Simulation summary

Cs3Mg2HgCl9 in P-3m1 was studied in r2SCAN+rVV10, where its nearest neighbours (Mg–Cl) equals 2.51 Å, its nearest neighbours (Hg–Cl) equals 2.66 Å and its nearest neighbours (Cs–Cl) equals 3.60 Å.
Within r2SCAN, MnIr4Al3 in I4/mmm, No. 139 is found to have a nearest neighbours (Ir–Al) of 2.58 Å and a nearest neighbours (Mn–Ir) of 2.62 Å.
Within r2SCAN, Ba3Ag3Al in C2/m, No. 12 is found to have a nearest neighbours (Ag–Al) of 2.63 Å, a nearest neighbours (Ag–Ag) of 2.96 Å and a nearest neighbours (Ba–Ag) of 3.41 Å.
Within r2SCAN, CuMgAs2O7 in P21/c is found to have a nearest neighbours (As–O) of 1.65 Å, a nearest neighbours (Cu–O) of 1.93 Å and a nearest neighbours (Mg–O) of 2.02 Å.
Within r2SCAN, CaPd2Zn5 in Immm is found to have a nearest neighbours (Pd–Zn) of 2.49 Å and a nearest neighbours (Ca–Pd) of 3.09 Å.
RbSc5S8 in C2/m was studied in r2SCAN, where its nearest neighbours (Sc–S) equals 2.50 Å and its nearest neighbours (Rb–S) equals 3.50 Å.
Within r2SCAN, MnPd3Au in C2/c, No. 15 is found to have a nearest neighbours (Mn–Pd) of 2.75 Å and a nearest neighbours (Pd–Au) of 2.77 Å.
Within r2SCAN, Y3RhAl3Ge2 in P-62m, No. 189 is found to have a nearest neighbours (Rh–Al) of 2.65 Å, a nearest neighbours (Al–Ge) of 2.75 Å and a nearest neighbours (Y–Rh) of 2.87 Å.
Within r2SCAN, SrCuMg(PO4)2 in P-1, No. 2 is found to have a nearest neighbours (P–O) of 1.51 Å, a nearest neighbours (Cu–O) of 1.91 Å, a nearest neighbours (Mg–O) of 2.05 Å and a nearest neighbours (Sr–O) of 2.50 Å.
BaMnH9 in P63/mmc was studied in r2SCAN, where its nearest neighbours (Mn–H) equals 1.50 Å and its nearest neighbours (Ba–H) equals 2.72 Å.
Within r2SCAN, LiFe6Ge5 in R-3m, No. 166 is found to have a nearest neighbours (Fe–Fe) of 2.48 Å, a nearest neighbours (Fe–Ge) of 2.48 Å, a nearest neighbours (Ge–Ge) of 2.55 Å and a nearest neighbours (Li–Ge) of 2.58 Å.
Within r2SCAN, Ba6IrF in R-3 is found to have a nearest neighbours (Ba–Ir) of 3.05 Å and a nearest neighbours (Ba–F) of 3.07 Å.
PuAl3 in Pm-3m was studied in r2SCAN, where its nearest neighbours (Pu–Al) equals 3.01 Å.
Sc3Fe2Sn4 in C2/m, No. 12 was studied in r2SCAN, where its nearest neighbours (Fe–Fe) equals 2.52 Å, its nearest neighbours (Fe–Sn) equals 2.63 Å, its nearest neighbours (Sc–Fe) equals 2.71 Å and its nearest neighbours (Sc–Sn) equals 2.96 Å.
Ba2SrCr2O6 in I4/mmm, No. 139 was studied in r2SCAN+U, where its nearest neighbours (Cr–O) equals 1.88 Å, its nearest neighbours (Sr–O) equals 2.60 Å and its nearest neighbours (Ba–O) equals 2.74 Å.
Within r2SCAN, Rb5IrO6 in C2/m, No. 12 is found to have a nearest neighbours (Ir–O) of 1.92 Å and a nearest neighbours (Rb–O) of 2.71 Å.
Within r2SCAN, SnP2 in Cmmm, No. 65 is found to have a nearest neighbours (P–P) of 2.15 Å and a nearest neighbours (Sn–P) of 2.84 Å.
Within r2SCAN, Mg4Ga2Sn3 in P-1, No. 2 is found to have a nearest neighbours (Mg–Sn) of 2.90 Å and a nearest neighbours (Mg–Ga) of 3.00 Å.
CaNiCu in Imma, No. 74 was studied in r2SCAN, where its nearest neighbours (Cu–Cu) equals 2.54 Å, its nearest neighbours (Ni–Cu) equals 2.56 Å and its nearest neighbours (Ca–Ni) equals 2.99 Å.
Ti3Co4In in P4/mmm, No. 123 was studied in r2SCAN, where its nearest neighbours (Ti–Co) equals 2.55 Å and its nearest neighbours (Co–In) equals 2.67 Å.
Within r2SCAN, Zr4AsN2S in P-6m2, No. 187 is found to have a nearest neighbours (Zr–N) of 2.30 Å, a nearest neighbours (Zr–S) of 2.68 Å and a nearest neighbours (Zr–As) of 2.73 Å.
Ba2AgO3 in Immm was studied in r2SCAN, where its nearest neighbours (Ag–O) equals 2.13 Å and its nearest neighbours (Ba–O) equals 2.64 Å.
Within r2SCAN+rVV10, Fr2LiYbI6 in Fm-3m, No. 225 is found to have a nearest neighbours (Li–I) of 2.94 Å, a nearest neighbours (Yb–I) of 2.99 Å and a nearest neighbours (Fr–I) of 4.19 Å.
Within r2SCAN, YMgCu2 in Fm-3m, No. 225 is found to have a nearest neighbours (Mg–Cu) of 2.87 Å and a nearest neighbours (Y–Cu) of 2.87 Å.